PBEsol predicts that CrMn₂AlB₄ (Pmmm) has a net magnetization of 0.00 μB per atom.
PBE predicts that Ta₂IrB₂ (P4/mbm) has a net magnetization of 0.00 μB per atom.
HSE06 gives Li₂ZrSe₂S (Immm) a net magnetization of 0.00 μB per atom.
r2SCAN predicts that K₂MnF₆ (P-3m1) has a net magnetization of 0.00 μB per atom.
r2SCAN gives NiPt₆Be (Fm-3m) a net magnetization of 0.19 μB per atom.
r²SCAN+U+rVV10 gives MnF₂ (P-31m) a net magnetization of 0.56 μB per atom.
r²SCAN+rVV10 gives CdIn₂Cl₄ (I4/mmm) a net magnetization of 0.00 μB per atom.
r2SCAN predicts that AgAsO₂ (C2) has a net magnetization of 0.00 μB per atom.
r2SCAN predicts that RbTaO3 (Pm-3m) has a net magnetization of 0.00 μB per atom.
r2SCAN gives SrLu₂ThO₆ (P-3m1) a net magnetization of 0.00 μB per atom.
r2SCAN gives LiWS₂ (F-43m) a net magnetization of 0.00 μB per atom.
r2SCAN gives K4Cr5O10 (R-3m) (remark: the magnetic order is undecided) a net magnetization of 0.11 μB per atom.
r2SCAN gives orthorhombic Sr₂ScGaO₅ a net magnetization of 0.00 μB per atom.
r2SCAN gives Y4Sn3 (I-43d) a net magnetization of 0.00 μB per atom.
r2SCAN gives AgRuO3 (R-3) a net magnetization of 0.00 μB per atom.
r2SCAN gives Ba₂AgReO₆ (Fm-3m) a net magnetization of 0.00 μB per atom.
LDA gives Mo₃Mn₂GeN (Fd-3m) a net magnetization of 0.00 μB per atom.
r2SCAN predicts that NaVCl₂F₄ (C2/m) has a net magnetization of 0.00 μB per atom.
r2SCAN gives GdSeF (P4/nmm) a net magnetization of 2.33 μB per atom.
r²SCAN+U+rVV10 predicts that MoCl₄ (P-1) has a net magnetization of 0.00 μB per atom.
r²SCAN+rVV10 gives NaOsO3 (Pnma) a net magnetization of 0.00 μB per atom.
PBE gives K₄Li₂Y₃H₁₀ (I4/mmm) a net magnetization of 0.00 μB per atom.
r²SCAN+U predicts that Li₆Ni₅Al₈O₂₀ (Cm) has a net magnetization of 0.00 μB per atom.
r2SCAN gives Mo₃C₂ (P6₃/mmc) a net magnetization of 0.00 μB per atom.